DFT results

| crystal | case | functional | remark | result |
|---|---|---|---|---|
| native-oxide model for ruthenium consisting of a disordered RuO2 layer on Ru(0001) with 3.8 OH per square nanometre | reaction O-H* + MoOF4 → O-MoOF3* + HF, 1.57 nm² cell | r2SCAN+rVV10 | one patch of a glass that a learned potential made | H–F separation at the saddle point for the bond that forms 1.09 angstrom; Mo–O separation at the saddle point for the bond that forms 1.86 angstrom; O–H separation at the saddle point for the bond that breaks 1.28 angstrom; Mo–F separation at the saddle point for the bond that breaks 2.78 angstrom; lower bound on the imaginary frequency along the reaction coordinate at the transition state 178 cm-1; zero-point energy correction to the transition-state energy relative to the separated reactants -0.09 eV |
| amorphous HfO2 with 6.7 F per nm² | reaction F* + BuSH → SBu* + HF (BuSH = butanethiol), 1.19 nm² cell | r2SCAN+rVV10 | one patch of a glass that a learned potential made; the slab has a lower form | H–F separation at the saddle point for the bond that forms 0.94 angstrom; S–Hf separation at the saddle point for the bond that forms 2.88 angstrom; H–S separation at the saddle point for the bond that breaks 2.56 angstrom; F–Hf separation at the saddle point for the bond that breaks 2.32 angstrom; lower bound on the imaginary frequency along the reaction coordinate at the transition state 244 cm-1; zero-point energy correction to the transition-state energy relative to the separated reactants 0.08 eV |
| methylated amorphous SiO2 with 2.8 × 10¹⁴ Si-CH3/cm² and 1.4 × 10¹⁴ OH/cm² (SiOCH model) | reaction O-H* + MoF6 → O-MoF5* + HF, 1.45 nm² cell | r2SCAN+rVV10 | one patch of a glass that a learned potential made; the slab may have a lower form | H–F separation at the saddle point for the bond that forms 1.08 angstrom; Mo–O separation at the saddle point for the bond that forms 2.04 angstrom; O–H separation at the saddle point for the bond that breaks 1.26 angstrom; Mo–F separation at the saddle point for the bond that breaks 2.20 angstrom; lower bound on the imaginary frequency along the reaction coordinate at the transition state 354 cm-1; zero-point energy correction to the transition-state energy relative to the separated reactants -0.03 eV |
| amorphous Al2O3 surface with an OH density of 7.2 nm⁻² | reaction O-H* + MoOF4 → O-MoOF3* + HF, 1.11 nm² cell | r2SCAN+rVV10 | one patch of a glass that a learned potential made; other bonds change too; the slab has a lower form | H–F separation at the saddle point for the bond that forms 1.18 angstrom; Mo–O separation at the saddle point for the bond that forms 1.89 angstrom; O–H separation at the saddle point for the bond that breaks 1.19 angstrom; Mo–F separation at the saddle point for the bond that breaks 2.41 angstrom; lower bound on the imaginary frequency along the reaction coordinate at the transition state 580 cm-1; zero-point energy correction to the transition-state energy relative to the separated reactants -0.02 eV |
| amorphous Ta2O5 surface with an OH density of 4.7 nm⁻² | reaction O-H* + MoF6 → O-MoF5* + HF, 1.27 nm² cell | r2SCAN+rVV10 | one patch of a glass that a learned potential made; other bonds change too; the slab has a lower form | H–F separation at the saddle point for the bond that forms 1.01 angstrom; Mo–O separation at the saddle point for the bond that forms 1.77 angstrom; O–H separation at the saddle point for the bond that breaks 1.41 angstrom; Mo–F separation at the saddle point for the bond that breaks 2.49 angstrom; lower bound on the imaginary frequency along the reaction coordinate at the transition state 39 cm-1; zero-point energy correction to the transition-state energy relative to the separated reactants 0.04 eV |
| TiN(111) surface with 1 ML of F at the lattice positions of the next N layer | reaction F* + H2 → H* + HF, 0.93 nm² cell | r2SCAN+rVV10 | - | H–F separation at the saddle point for the bond that forms 1.21 angstrom; H–Ti separation at the saddle point for the bond that forms 2.00 angstrom; H-H distance at the transition state, for a bond that the reaction breaks 0.93 angstrom; smallest of the 3 scissile fluorine–titanium bond distances at the transition state 2.04 angstrom; longest of the 3 scissile F–Ti bond lengths in the TS geometry 3.10 angstrom; lower bound on the imaginary frequency along the reaction coordinate at the transition state 404 cm-1 |
| Cu2O(100) with 5.6 bridging OH/nm² (model of native copper oxide) | reaction O-H* + WF6 → O-WF5* + HF, 1.43 nm² cell | r2SCAN+rVV10 | - | H–F separation at the saddle point for the bond that forms 1.13 angstrom; W–O separation at the saddle point for the bond that forms 1.99 angstrom; O–H separation at the saddle point for the bond that breaks 1.23 angstrom; W–F separation at the saddle point for the bond that breaks 2.17 angstrom; lower bound on the imaginary frequency along the reaction coordinate at the transition state 662 cm-1; zero-point energy correction to the transition-state energy relative to the separated reactants -0.08 eV |
| amorphous InGaZnO4 with 6.9 OH per nm² | reaction O-H* + O-WF5* → (O)2WF4* + HF (later ligand exchange; following O-H* + WF6 → O-WF5* + HF; the grafted W is bonded to one O and one OH of the surface), 1.16 nm² cell | r2SCAN+rVV10 | one patch of a glass that a learned potential made | TS distance between the H and F atoms that become bonded 1.05 angstrom; R(O-H) in the transition-state geometry, bond broken 1.35 angstrom; R(W-F) in the transition-state geometry, bond broken 2.37 angstrom; ν_i(TS), lower bound 282 cm-1 |